Relaxed structures from a DFT study of these cases:
- a Si vacancy with added H near the interface of Si4O5N2 on Si(001)
- a Si vacancy near the interface of Si4O5N2 on Si(001)

They can include metastable forms and reference structures, such as a clean host or a free molecule. Learned potentials proposed many of the starting structures, and made any amorphous part.

A periodic cell (H7N22O54Si153, charge -1), relaxed in r2SCAN:
236
Lattice="11.5491 0 0 0 11.5491 0 -0.5436 -0.5228 28.8671" pbc="T T T"
O 10.901 7.303 0.166
O 3.278 11.335 0.319
O 0.374 11.363 0.303
Si 10.278 11.43 0.499
Si 2.184 3.554 0.646
Si 9.287 3.849 0.588
O 5.113 6.026 0.592
Si 4.921 11.251 0.625
Si 4.543 7.54 0.654
Si 5.187 3.281 0.831
Si 9.454 7.455 1.007
Si 2.243 7.602 1.02
Si 1.823 11.363 1.126
Si 9.535 1.796 1.827
O 5.521 8.078 1.841
Si 5.438 5.241 2.04
Si 1.762 5.53 2.015
Si 9.521 9.592 1.962
Si 5.455 1.456 2.144
Si 1.806 1.839 2.243
Si 9.344 5.529 2.239
Si 5.498 9.669 2.293
Si 1.786 9.437 2.389
Si 7.547 1.732 3.277
Si 11.319 1.876 3.437
Si 7.349 5.623 3.42
Si 11.37 5.57 3.436
Si 7.579 9.666 3.396
Si 3.612 5.57 3.508
Si 11.302 9.475 3.525
Si 3.665 1.738 3.643
Si 3.654 9.581 3.752
Si 7.441 3.67 4.742
Si 7.452 7.625 4.713
Si 7.537 -0.054 4.832
Si 11.316 -0.086 4.811
Si 11.314 7.514 4.821
Si 3.65 3.705 4.928
Si 11.323 3.728 4.889
Si 3.657 7.524 4.881
Si 3.598 -0.086 5.068
Si 9.359 7.548 6.142
Si 5.613 -0.1 6.244
Si 9.419 -0.091 6.221
Si 5.591 3.705 6.233
Si 9.337 3.732 6.187
Si 1.694 7.554 6.197
Si 5.595 7.579 6.199
Si 1.625 -0.095 6.278
Si 1.699 3.71 6.26
Si 9.385 9.48 7.53
Si 1.665 1.808 7.635
Si 5.563 1.802 7.609
Si 9.374 1.822 7.59
Si 1.695 5.66 7.604
Si 5.59 5.659 7.581
Si 9.336 5.668 7.574
Si 1.666 9.488 7.555
Si 5.564 9.502 7.575
Si 3.623 1.783 8.946
Si 11.287 5.648 8.929
Si 3.602 9.518 8.904
Si 7.478 9.503 8.946
Si 11.302 9.482 8.908
Si 7.455 1.806 8.98
Si 11.287 1.801 8.963
Si 3.648 5.688 8.957
Si 7.447 5.715 9.014
Si 11.311 -0.15 10.286
Si 3.587 -0.139 10.307
Si 7.452 -0.139 10.334
Si 3.635 3.72 10.277
Si 7.477 3.749 10.306
Si 11.324 3.717 10.304
Si 3.578 7.643 10.329
Si 11.3 7.583 10.282
Si 7.372 7.665 10.417
Si 5.55 3.798 11.647
Si 9.385 7.645 11.64
Si 5.498 -0.14 11.693
Si 9.397 -0.122 11.659
Si 1.723 3.666 11.65
Si 9.401 3.698 11.653
Si 1.644 7.617 11.691
Si 1.669 11.311 11.672
Si 5.389 7.845 11.847
Si 5.632 1.817 12.929
Si 9.447 5.673 12.893
Si 5.456 5.784 12.943
Si 1.757 1.708 13.007
Si 1.711 5.604 12.968
Si 9.49 1.782 13.05
Si 1.887 9.468 13.13
Si 9.329 9.542 13.052
Si 5.311 9.82 13.482
Si 7.468 5.807 14.089
Si -0.212 9.51 14.233
Si 3.764 1.599 14.283
Si 7.529 1.698 14.341
Si -0.219 5.513 14.295
Si 3.608 5.494 14.375
Si -0.119 1.756 14.452
Si 7.463 9.643 14.546
Si 7.468 3.82 15.243
Si 11.227 7.522 15.448
Si 4.051 11.158 15.478
Si 3.803 3.488 15.617
Si 7.319 7.558 15.663
Si -0.085 -0.23 15.762
Si -0.114 3.686 15.85
Si 7.731 -0.024 16.049
H 2.028 9.311 16.367
Si 3.267 6.421 16.528
Si 9.184 3.853 16.74
Si 5.745 4.293 16.732
Si 1.561 7.942 16.73
Si 1.994 -0.057 16.831
Si 9.347 7.113 16.776
H 2.213 1.444 16.872
Si 2.082 4.225 16.971
Si 5.619 6.611 17.056
Si 5.68 -0.101 17.238
Si 9.784 -0.053 17.437
N 9.287 5.437 17.396
O 8.402 2.738 17.748
O 5.404 10.058 18.151
O 6.107 3.845 18.311
O 1.127 7.991 18.312
N 5.731 1.266 18.396
N 9.749 7.633 18.402
O 9.507 10.242 18.448
O 10.307 1.114 18.501
O 2.16 3.662 18.513
Si 6.999 2.514 18.56
O 6.276 6.812 18.558
Si 9.738 6.008 18.923
Si 1.911 -0.086 19.267
O 11.172 5.452 19.434
Si 9.399 8.943 19.405
O 3.394 8.657 19.467
Si 4.453 9.903 19.478
N 3.622 -0.126 19.569
Si 1.785 8.41 19.712
Si 4.617 1.277 19.758
N 1.12 1.469 19.847
Si 7.171 7 19.893
Si 10.943 1.336 19.986
Si 2.015 3.008 19.984
N 7.812 8.62 19.988
O 7.511 2.227 20.061
N 8.536 5.89 20.123
N 1.242 10.037 20.115
N 3.556 2.479 20.564
O 1.397 7.096 20.682
O 10.393 9.061 20.744
Si 0.492 5.684 20.787
O 5.414 9.647 20.76
O 7.601 11.171 20.801
O 10.642 0.04 20.9
O 10.246 2.527 20.861
O 1.381 4.273 20.907
H 6.209 6.804 20.979
Si 7.014 9.683 21.042
Si 7.127 1.124 21.204
Si -0.085 10.235 21.182
N 5.447 1.122 21.32
Si 9.059 5.61 21.722
Si 3.952 1.558 22.047
N 10.796 5.839 22.022
H 2.997 0.446 22.067
Si 9.332 2.644 22.224
O 8.676 4.117 22.218
O 8.094 1.599 22.412
O 8.133 6.646 22.57
O 7.302 9.214 22.581
O 0.498 10.399 22.701
Si 7.239 7.768 23.307
O 5.65 7.377 23.373
O 10.245 2.416 23.535
O 3.991 2.013 23.62
H 1.296 4.735 23.746
Si 10.982 6.147 23.712
O 10.812 7.734 24.064
Si 1.009 10.894 24.181
H 7.084 4.364 24.341
N 0.877 5.452 24.323
O 3.234 8.068 24.337
O 2.523 -0.072 24.36
O 9.67 5.521 24.464
O 0.083 0.558 24.706
Si 4.714 7.488 24.69
Si 3.598 1.032 24.898
Si 10.491 1.668 24.943
N 7.843 7.732 24.913
N 0.886 9.474 25.126
N 7.121 4.937 25.172
Si 8.4 6.071 25.315
Si 10.91 8.746 25.335
O 4.919 0.257 25.425
O 4.604 6.006 25.381
O 9.793 9.909 25.429
Si 2.204 8.493 25.541
O 9.195 0.915 25.563
N 5.383 8.603 25.819
O 10.94 2.805 25.99
Si 1.354 5.546 25.979
Si 7.065 8.819 26.023
N 7.271 10.543 26.019
O 3.04 1.957 26.106
Si 5.742 5.129 26.172
O 1.818 7.074 26.229
Si 8.899 11.016 26.23
O 2.482 4.467 26.404
O 2.969 9.381 26.642
Si 5.932 -0.093 26.66
O 10.88 7.91 26.714
N 5.102 3.659 26.797
N 8.873 6.146 26.944
Si 3.406 3.278 27.012
N 0.008 5.258 27.021
Si 4.458 9.091 27.171
O 6.487 1.285 27.311
Si -0.407 3.621 27.362
O 6.296 6.022 27.422
Si 10.458 6.512 27.431
O 7.46 8.373 27.542
O 9.22 11.035 27.824
Si 6.08 2.742 27.937
Si 7.628 6.788 27.946
N 5.095 10.529 27.886
O 0.724 2.819 28.179
O 4.363 7.876 28.214
O 9.906 3.621 28.373
O 7.442 3.436 28.462
H 1.184 7.336 28.533
N 3.184 2.974 28.725

A periodic cell (H7N22O54Si153, charge -1), relaxed in r2SCAN:
236
Lattice="11.5491 0 0 0 11.5491 0 -0.5436 -0.5228 28.8671" pbc="T T T"
O 10.904 7.3 0.165
O 3.282 11.339 0.321
O 0.379 11.367 0.305
Si 10.284 11.431 0.504
Si 9.29 3.849 0.575
O 5.12 6.031 0.594
Si 4.925 11.257 0.625
Si 2.184 3.563 0.659
Si 4.55 7.545 0.655
Si 5.183 3.286 0.835
Si 9.459 7.458 1.007
Si 2.25 7.604 1.023
Si 1.828 11.367 1.129
Si 9.54 1.801 1.823
O 5.53 8.083 1.84
Si 5.446 5.246 2.042
Si 1.77 5.537 2.027
Si 9.529 9.593 1.964
Si 5.46 1.461 2.144
Si 1.812 1.842 2.248
Si 9.357 5.528 2.231
Si 5.506 9.674 2.292
Si 1.792 9.44 2.389
Si 7.554 1.736 3.273
Si 11.323 1.881 3.434
Si 7.363 5.623 3.417
Si 11.375 5.577 3.44
Si 7.588 9.669 3.395
Si 3.624 5.574 3.515
Si 11.31 9.478 3.526
Si 3.672 1.74 3.646
Si 3.662 9.583 3.75
Si 7.454 3.67 4.739
Si 7.463 7.628 4.712
Si 11.323 -0.081 4.806
Si 7.547 -0.049 4.829
Si 11.319 7.521 4.826
Si 3.663 3.705 4.933
Si 11.331 3.732 4.887
Si 3.665 7.53 4.885
Si 3.607 -0.085 5.067
Si 5.623 -0.101 6.239
Si 9.43 -0.083 6.217
Si 5.61 3.701 6.234
Si 9.348 3.734 6.187
Si 1.7 7.56 6.199
Si 5.606 7.58 6.199
Si 9.365 7.559 6.15
Si 1.631 -0.09 6.273
Si 1.707 3.713 6.255
Si 9.387 9.499 7.536
Si 1.677 1.811 7.628
Si 5.586 1.794 7.609
Si 9.393 1.823 7.593
Si 1.703 5.662 7.599
Si 5.607 5.657 7.577
Si 9.345 5.67 7.571
Si 1.667 9.498 7.555
Si 5.572 9.505 7.573
Si 3.639 1.791 8.931
Si 11.294 5.65 8.926
Si 3.661 5.683 8.942
Si 3.607 9.527 8.896
Si 11.305 9.502 8.913
Si 7.479 1.788 8.987
Si 11.308 1.806 8.966
Si 7.462 5.714 9.014
Si 7.478 9.517 8.952
Si 3.601 -0.122 10.294
Si 11.322 -0.136 10.307
Si 3.651 3.72 10.269
Si 7.492 3.737 10.291
Si 11.343 3.721 10.306
Si 3.593 7.64 10.302
Si 11.293 7.592 10.268
Si 7.458 -0.143 10.374
Si 7.389 7.673 10.408
Si 9.41 3.667 11.636
Si 5.57 3.802 11.632
Si 1.647 7.612 11.647
Si 9.393 7.636 11.649
Si 1.7 -0.206 11.676
Si 9.417 -0.16 11.697
Si 5.48 -0.084 11.716
Si 1.746 3.676 11.653
Si 5.404 7.875 11.809
Si 9.443 5.637 12.864
Si 5.487 5.806 12.877
Si 1.754 1.736 13.036
Si 5.569 1.871 12.99
Si 1.719 5.626 12.955
Si 9.446 1.762 13.056
Si 1.972 9.458 13.065
Si 9.414 9.498 13.114
Si 5.239 9.86 13.454
Si 7.475 5.808 14.067
Si -0.235 5.433 14.255
Si 3.652 5.696 14.331
Si -0.07 9.407 14.318
Si -0.164 1.674 14.43
Si 7.486 1.733 14.373
Si 3.703 1.807 14.409
Si 7.456 9.668 14.529
Si 7.32 3.863 15.28
Si 4.05 -0.26 15.521
Si -0.121 7.371 15.513
Si 7.49 7.58 15.624
H 3.643 8.752 15.621
Si 3.599 3.792 15.735
Si -0.278 3.573 15.814
Si -0.08 11.26 15.781
Si 7.709 -0.011 16.061
Si 3.702 7.33 16.064
Si 9.069 3.853 16.733
Si 5.622 4.403 16.807
Si 9.485 7.087 16.76
Si 1.982 -0.057 16.855
H 2.129 1.444 16.904
Si 1.674 4.309 17.049
Si 5.787 6.738 17.002
Si 1.619 6.781 16.975
Si 5.663 -0.064 17.269
Si 9.768 -0.074 17.44
N 9.304 5.421 17.401
O 8.323 2.754 17.776
O 5.398 10.083 18.167
O 1.32 7.764 18.27
N 5.689 1.301 18.428
O 6.041 3.907 18.358
N 9.799 7.615 18.407
O 10.271 1.102 18.505
O 2 3.644 18.526
O 9.522 10.22 18.454
Si 6.926 2.566 18.6
O 6.295 6.912 18.558
Si 9.731 5.99 18.933
Si 1.901 -0.129 19.265
Si 9.426 8.92 19.409
O 11.158 5.42 19.459
O 3.437 8.625 19.51
Si 4.463 9.894 19.503
N 3.602 -0.15 19.602
Si 1.83 8.322 19.686
Si 4.575 1.271 19.78
N 1.092 1.414 19.866
Si 7.178 7.034 19.904
Si 10.914 1.283 19.994
Si 1.951 2.975 19.998
N 7.839 8.639 20.005
N 1.223 9.948 20.032
O 7.441 2.287 20.104
N 8.524 5.9 20.126
N 3.51 2.476 20.56
O 1.405 7.05 20.706
O 7.585 -0.338 20.801
Si 0.478 5.655 20.815
O 10.408 9.001 20.758
O 5.438 9.654 20.775
O 10.642 -0.033 20.887
O 10.211 2.466 20.875
O 1.342 4.231 20.952
H 6.206 6.825 20.977
Si 7.038 9.709 21.05
Si 7.082 1.152 21.225
Si -0.06 10.171 21.158
N 5.402 1.125 21.345
Si 9.045 5.613 21.727
N 10.779 5.835 22.034
H 2.939 0.474 22.085
Si 3.906 1.573 22.061
Si 9.303 2.636 22.234
O 8.664 4.117 22.207
O 8.051 1.611 22.439
O 8.124 6.651 22.575
O 7.325 9.233 22.59
O 0.569 10.362 22.658
Si 7.242 7.784 23.31
O 5.651 7.401 23.372
O 10.217 2.43 23.545
O 3.959 2.029 23.632
H 1.274 4.723 23.749
Si 10.97 6.146 23.72
O 10.8 7.733 24.068
Si 1.021 10.878 24.153
H 7.079 4.367 24.346
N 0.87 5.454 24.321
O 3.232 8.075 24.336
O 2.526 -0.078 24.372
O 9.66 5.519 24.472
O 0.068 0.539 24.633
Si 4.714 7.5 24.689
Si 3.59 1.037 24.909
Si 10.501 1.66 24.933
N 7.839 7.738 24.919
N 0.882 9.472 25.117
N 7.114 4.942 25.176
Si 8.391 6.076 25.32
Si 10.907 8.746 25.337
O 4.922 0.272 25.423
O 4.603 6.017 25.378
O 9.791 9.909 25.435
Si 2.2 8.493 25.54
O 9.213 0.917 25.581
N 5.38 8.614 25.82
O 10.998 2.78 25.978
Si 1.349 5.545 25.976
Si 7.062 8.827 26.028
N 7.272 10.552 26.022
O 3.034 1.952 26.124
Si 5.736 5.136 26.174
O 1.815 7.073 26.225
Si 8.902 11.017 26.238
O 2.477 4.467 26.403
O 2.961 9.381 26.645
Si 5.932 -0.083 26.66
O 10.883 7.908 26.716
N 5.096 3.666 26.8
N 8.868 6.152 26.948
Si 3.4 3.282 27.018
N 0.002 5.253 27.016
Si 4.453 9.1 27.171
O 6.489 1.295 27.314
Si -0.403 3.611 27.351
O 6.291 6.031 27.422
Si 10.456 6.51 27.43
O 7.455 8.38 27.547
O 9.22 11.029 27.831
Si 6.073 2.75 27.94
N 5.091 10.539 27.883
Si 7.624 6.796 27.95
O 0.715 2.827 28.201
O 4.364 7.885 28.216
O 9.881 3.594 28.323
O 7.425 3.452 28.479
H 1.189 7.329 28.535
N 3.18 2.984 28.732

A periodic cell (H7N22O54Si153, net moment 1 μB), relaxed in r2SCAN:
236
Lattice="11.5491 0 0 0 11.5491 0 -0.5436 -0.5228 28.8671" pbc="T T T"
O 10.905 7.304 0.17
O 3.285 11.339 0.322
O 0.379 11.364 0.304
Si 10.284 11.43 0.496
Si 2.189 3.555 0.643
Si 9.29 3.851 0.587
O 5.119 6.028 0.594
Si 4.928 11.253 0.622
Si 4.549 7.541 0.655
Si 5.191 3.281 0.828
Si 9.457 7.456 1.006
Si 2.248 7.604 1.016
Si 1.829 11.364 1.124
Si 9.541 1.798 1.824
O 5.521 8.077 1.85
Si 5.445 5.241 2.038
Si 1.768 5.533 2.01
Si 9.527 9.593 1.959
Si 5.463 1.457 2.143
Si 1.812 1.841 2.241
Si 9.35 5.53 2.238
Si 5.504 9.67 2.29
Si 1.793 9.438 2.385
Si 7.556 1.735 3.273
Si 11.325 1.878 3.431
Si 7.356 5.625 3.417
Si 11.378 5.572 3.43
Si 7.587 9.668 3.39
Si 3.618 5.573 3.503
Si 11.309 9.477 3.519
Si 3.672 1.74 3.639
Si 3.66 9.584 3.748
Si 7.453 3.673 4.737
Si 7.461 7.628 4.706
Si 7.546 -0.053 4.827
Si 11.325 -0.084 4.803
Si 11.323 7.515 4.813
Si 3.659 3.707 4.921
Si 11.334 3.73 4.882
Si 3.666 7.527 4.874
Si 3.606 -0.083 5.063
Si 9.369 7.55 6.134
Si 5.622 -0.098 6.236
Si 9.43 -0.089 6.214
Si 5.602 3.707 6.222
Si 9.352 3.736 6.18
Si 1.703 7.555 6.187
Si 5.604 7.581 6.19
Si 1.632 -0.09 6.27
Si 1.709 3.711 6.252
Si 1.676 9.491 7.541
Si 9.397 9.482 7.522
Si 1.676 1.81 7.628
Si 5.577 1.804 7.597
Si 9.386 1.824 7.58
Si 1.706 5.662 7.594
Si 5.603 5.66 7.568
Si 9.347 5.673 7.567
Si 5.578 9.504 7.564
Si 3.638 1.792 8.932
Si 11.299 5.646 8.922
Si 3.661 5.681 8.94
Si 3.612 9.519 8.886
Si 7.491 9.505 8.935
Si 11.318 9.486 8.899
Si 7.468 1.813 8.968
Si 11.299 1.813 8.954
Si 7.458 5.712 9.003
Si 3.626 -0.136 10.283
Si 7.473 -0.132 10.314
Si 11.306 -0.145 10.272
Si 3.648 3.722 10.272
Si 11.328 3.722 10.304
Si 7.483 3.751 10.299
Si 3.61 7.641 10.303
Si 11.299 7.588 10.272
Si 7.391 7.662 10.398
Si 1.696 -0.147 11.628
Si 1.732 3.674 11.64
Si 9.403 3.7 11.647
Si 5.558 3.796 11.643
Si 9.392 7.638 11.64
Si 5.527 -0.132 11.676
Si 9.404 -0.112 11.66
Si 1.676 7.544 11.652
Si 5.413 7.824 11.823
Si 5.638 1.817 12.927
Si 9.445 5.669 12.893
Si 5.46 5.777 12.944
Si 1.761 1.744 13.027
Si 1.718 5.584 12.992
Si 1.607 9.485 12.956
Si 9.3 9.543 13.038
Si 9.486 1.79 13.051
Si 5.36 9.796 13.42
Si 7.468 5.805 14.092
Si 3.771 1.609 14.284
Si 7.527 1.698 14.344
Si -0.227 5.505 14.295
Si 11.25 9.512 14.317
Si 3.619 5.496 14.387
Si -0.129 1.768 14.453
Si 7.456 9.633 14.565
Si 7.466 3.82 15.245
Si 11.219 7.494 15.476
Si 4.006 11.181 15.497
Si 3.806 3.491 15.628
Si 7.31 7.547 15.674
Si -0.104 -0.199 15.786
Si -0.118 3.689 15.862
Si 7.716 -0.022 16.05
H 2.018 9.287 16.324
Si 3.26 6.411 16.547
Si 9.176 3.848 16.747
Si 5.748 4.29 16.739
Si 1.556 7.933 16.744
Si 9.333 7.103 16.798
Si 1.968 -0.037 16.858
H 2.171 1.464 16.882
Si 2.078 4.217 16.982
Si 5.614 6.605 17.073
Si 5.67 -0.114 17.246
N 9.275 5.428 17.409
Si 9.762 -0.053 17.459
O 8.392 2.719 17.735
O 5.388 10.047 18.146
O 6.107 3.836 18.312
O 1.114 8.02 18.316
N 5.716 1.259 18.387
N 9.742 7.625 18.413
O 9.493 10.23 18.449
O 10.294 1.112 18.513
O 2.155 3.65 18.517
Si 6.993 2.5 18.559
O 6.273 6.806 18.567
Si 9.73 5.998 18.939
Si 1.903 -0.086 19.295
O 11.169 5.446 19.436
Si 9.39 8.936 19.419
O 3.384 8.654 19.468
Si 4.444 9.896 19.485
N 3.615 -0.131 19.566
Si 1.776 8.413 19.725
Si 4.608 1.274 19.763
N 1.11 1.466 19.858
Si 7.165 6.991 19.911
Si 10.931 1.335 20.002
Si 2.01 3.006 19.995
N 7.803 8.611 19.997
O 7.51 2.209 20.053
N 8.529 5.881 20.133
N 1.236 10.039 20.131
N 3.551 2.473 20.566
O 1.389 7.093 20.679
O 10.389 9.058 20.749
Si 0.485 5.68 20.795
O 5.408 9.644 20.761
O 7.596 11.164 20.799
O 10.629 0.036 20.906
O 10.237 2.529 20.868
O 1.377 4.271 20.909
H 6.194 6.794 20.988
Si 7.008 9.679 21.052
Si 7.125 1.116 21.207
Si -0.095 10.234 21.199
N 5.444 1.12 21.316
Si 9.054 5.607 21.737
N 10.793 5.837 22.027
H 2.998 0.442 22.069
Si 3.952 1.556 22.055
Si 9.326 2.643 22.236
O 8.667 4.115 22.227
O 8.088 1.596 22.413
O 8.13 6.653 22.57
O 7.298 9.216 22.589
O 0.49 10.402 22.712
Si 7.236 7.769 23.317
O 5.649 7.377 23.377
O 10.244 2.413 23.539
O 3.994 2.011 23.623
Si 10.983 6.147 23.719
H 1.284 4.72 23.758
O 10.816 7.734 24.067
Si 1.009 10.897 24.193
H 7.084 4.363 24.346
N 0.878 5.452 24.326
O 3.234 8.072 24.34
O 2.526 -0.072 24.361
O 9.668 5.522 24.463
O 0.087 0.563 24.715
Si 4.713 7.489 24.694
Si 3.599 1.03 24.903
N 7.845 7.732 24.919
Si 10.492 1.67 24.951
N 0.887 9.476 25.133
N 7.121 4.939 25.175
Si 8.4 6.07 25.32
Si 10.912 8.748 25.339
O 4.922 0.258 25.426
O 4.603 6.009 25.386
O 9.795 9.911 25.427
Si 2.206 8.495 25.546
O 9.196 0.917 25.569
N 5.385 8.604 25.822
O 10.941 2.811 25.991
Si 1.357 5.548 25.982
Si 7.067 8.82 26.028
N 7.274 10.543 26.021
O 3.042 1.956 26.109
Si 5.742 5.131 26.174
O 1.819 7.076 26.231
Si 8.901 11.015 26.23
O 2.484 4.468 26.407
O 2.97 9.381 26.649
Si 5.937 -0.091 26.66
O 10.88 7.912 26.718
N 5.105 3.66 26.798
N 8.876 6.145 26.949
Si 3.408 3.279 27.011
N 0.012 5.26 27.026
Si 4.461 9.094 27.172
O 6.493 1.287 27.311
Si -0.404 3.625 27.364
O 6.296 6.023 27.425
Si 10.461 6.513 27.434
O 7.461 8.374 27.547
O 9.224 11.033 27.825
Si 6.084 2.744 27.934
Si 7.629 6.789 27.947
N 5.099 10.533 27.887
O 0.726 2.818 28.182
O 4.373 7.883 28.221
O 9.911 3.624 28.377
O 7.444 3.439 28.466
H 1.187 7.341 28.53
N 3.188 2.974 28.726

A periodic cell (H7N22O54Si153, net moment 1 μB), relaxed in r2SCAN:
236
Lattice="11.5491 0 0 0 11.5491 0 -0.5436 -0.5228 28.8671" pbc="T T T"
O 10.907 7.301 0.169
O 3.288 11.348 0.325
O 0.384 11.374 0.309
Si 10.289 11.434 0.505
Si 9.293 3.852 0.575
O 5.124 6.035 0.596
Si 4.931 11.262 0.623
Si 2.189 3.565 0.658
Si 4.555 7.549 0.656
Si 5.188 3.288 0.832
Si 9.462 7.461 1.007
Si 2.254 7.61 1.019
Si 1.833 11.373 1.129
Si 9.545 1.805 1.824
O 5.53 8.085 1.848
Si 5.451 5.249 2.04
Si 1.776 5.543 2.023
Si 9.535 9.597 1.963
Si 5.467 1.465 2.145
Si 1.819 1.848 2.25
Si 9.363 5.532 2.232
Si 5.512 9.678 2.29
Si 1.799 9.444 2.386
Si 7.562 1.743 3.273
Si 11.329 1.888 3.433
Si 7.368 5.629 3.415
Si 11.384 5.583 3.436
Si 7.595 9.675 3.391
Si 3.629 5.581 3.511
Si 11.317 9.484 3.523
Si 3.679 1.747 3.644
Si 3.668 9.591 3.747
Si 7.462 3.679 4.738
Si 7.47 7.635 4.707
Si 11.332 -0.074 4.801
Si 7.554 -0.044 4.826
Si 11.328 7.527 4.821
Si 3.671 3.714 4.928
Si 11.342 3.74 4.885
Si 3.673 7.537 4.88
Si 3.614 -0.078 5.064
Si 9.374 7.568 6.143
Si 5.63 -0.094 6.234
Si 9.439 -0.075 6.211
Si 5.616 3.71 6.231
Si 9.361 3.748 6.182
Si 1.708 7.567 6.193
Si 5.613 7.588 6.193
Si 1.639 -0.082 6.268
Si 1.718 3.72 6.254
Si 1.677 9.505 7.547
Si 9.398 9.507 7.529
Si 1.69 1.817 7.626
Si 5.595 1.801 7.603
Si 9.405 1.834 7.58
Si 1.712 5.671 7.596
Si 5.614 5.667 7.571
Si 9.351 5.685 7.569
Si 5.583 9.512 7.566
Si 3.651 1.798 8.93
Si 3.669 5.689 8.94
Si 11.303 5.655 8.92
Si 3.615 9.534 8.887
Si 7.489 9.529 8.943
Si 11.319 9.51 8.907
Si 7.494 1.808 8.969
Si 11.318 1.822 8.956
Si 7.466 5.724 9.01
Si 3.636 -0.123 10.29
Si 7.486 -0.121 10.346
Si 11.322 -0.124 10.294
Si 3.661 3.727 10.268
Si 7.497 3.748 10.284
Si 11.344 3.731 10.303
Si 11.293 7.602 10.261
Si 3.615 7.654 10.296
Si 7.401 7.686 10.4
Si 1.717 -0.127 11.65
Si 1.749 3.688 11.641
Si 9.411 3.675 11.63
Si 5.578 3.811 11.627
Si 1.668 7.559 11.629
Si 9.399 7.634 11.649
Si 5.527 -0.059 11.696
Si 9.426 -0.141 11.695
Si 5.419 7.871 11.81
Si 9.442 5.639 12.863
Si 5.491 5.806 12.885
Si 1.75 1.772 13.05
Si 5.577 1.884 12.988
Si 1.722 5.609 12.976
Si 1.654 9.485 12.952
Si 9.443 1.776 13.055
Si 9.391 9.507 13.095
Si 5.398 9.869 13.416
Si 7.478 5.811 14.07
Si -0.243 5.428 14.257
Si 3.657 5.68 14.338
Si -0.174 1.688 14.43
Si 7.487 1.739 14.376
Si 3.706 1.809 14.399
Si -0.181 9.409 14.401
Si 7.505 9.665 14.566
Si 7.317 3.868 15.282
Si 4.009 -0.268 15.495
Si -0.133 7.346 15.537
Si 7.491 7.568 15.637
H 3.619 8.724 15.577
Si 3.599 3.782 15.746
Si -0.105 -0.256 15.804
Si -0.285 3.575 15.823
Si 7.708 0 16.069
Si 3.695 7.318 16.065
Si 9.059 3.847 16.738
Si 5.619 4.398 16.811
Si 9.476 7.071 16.784
Si 1.963 -0.071 16.867
H 2.138 1.427 16.895
Si 5.782 6.735 17.012
Si 1.618 6.773 16.99
Si 1.669 4.299 17.058
Si 5.652 -0.093 17.26
N 9.293 5.408 17.416
Si 9.75 -0.072 17.468
O 8.307 2.73 17.753
O 5.377 10.06 18.149
O 1.312 7.759 18.274
N 5.667 1.282 18.4
O 6.036 3.89 18.353
N 9.797 7.602 18.421
O 10.252 1.102 18.523
O 1.991 3.625 18.524
O 9.518 10.203 18.454
Si 6.914 2.543 18.586
O 6.289 6.904 18.564
Si 9.726 5.976 18.951
Si 1.89 -0.143 19.282
Si 9.421 8.908 19.423
O 11.155 5.404 19.464
O 3.428 8.609 19.509
Si 4.454 9.877 19.501
N 3.594 -0.166 19.591
Si 1.822 8.31 19.697
Si 4.565 1.256 19.773
N 1.083 1.4 19.868
Si 7.172 7.021 19.916
Si 10.905 1.276 20.013
Si 1.946 2.962 20.003
N 7.832 8.626 20.008
N 1.214 9.936 20.04
O 7.436 2.258 20.082
N 8.516 5.887 20.136
N 3.505 2.46 20.552
O 1.399 7.037 20.708
O 7.583 -0.351 20.793
Si 0.472 5.641 20.825
O 10.403 8.991 20.767
O 5.435 9.644 20.765
O 10.632 -0.045 20.893
O 10.207 2.462 20.886
O 1.338 4.217 20.952
H 6.192 6.813 20.982
Si 7.034 9.699 21.053
Si 7.081 1.137 21.219
Si -0.067 10.162 21.172
N 5.399 1.111 21.329
Si 9.039 5.606 21.741
N 10.775 5.826 22.04
H 2.941 0.46 22.08
Si 3.908 1.56 22.059
Si 9.294 2.632 22.245
O 8.651 4.11 22.213
O 8.043 1.604 22.431
O 8.119 6.653 22.575
O 7.32 9.231 22.591
O 0.57 10.36 22.663
Si 7.238 7.783 23.318
O 5.649 7.401 23.375
O 3.965 2.021 23.625
O 10.208 2.427 23.553
Si 10.971 6.145 23.727
H 1.252 4.698 23.768
O 10.804 7.732 24.069
Si 1.022 10.879 24.16
N 0.871 5.453 24.324
O 3.232 8.079 24.339
O 2.529 -0.078 24.372
H 7.078 4.365 24.352
O 9.656 5.519 24.471
O 0.069 0.541 24.633
Si 4.712 7.502 24.693
Si 3.593 1.035 24.909
Si 10.503 1.66 24.941
N 7.841 7.739 24.923
N 0.882 9.473 25.122
N 7.113 4.944 25.179
Si 8.391 6.075 25.325
Si 10.908 8.747 25.34
O 4.926 0.273 25.424
O 4.601 6.02 25.384
O 9.792 9.909 25.436
Si 2.201 8.495 25.545
O 9.217 0.918 25.592
N 5.381 8.617 25.822
O 11.004 2.783 25.98
Si 1.351 5.547 25.98
Si 7.063 8.829 26.032
N 7.275 10.553 26.024
O 3.037 1.955 26.12
Si 5.735 5.14 26.177
O 1.815 7.075 26.228
Si 8.904 11.016 26.241
O 2.478 4.468 26.406
Si 5.937 -0.079 26.66
O 10.883 7.908 26.719
O 2.962 9.382 26.651
N 5.098 3.668 26.802
Si 3.403 3.282 27.017
N 0.005 5.254 27.021
N 8.87 6.151 26.952
Si 4.456 9.104 27.172
O 6.495 1.298 27.314
Si -0.4 3.613 27.353
O 6.292 6.033 27.426
Si 10.458 6.511 27.433
O 7.457 8.382 27.55
O 9.222 11.025 27.836
Si 6.077 2.752 27.938
N 5.095 10.544 27.884
Si 7.624 6.797 27.952
O 0.716 2.826 28.205
O 4.373 7.893 28.223
O 9.884 3.593 28.326
O 7.426 3.456 28.485
H 1.19 7.338 28.533
N 3.184 2.984 28.732
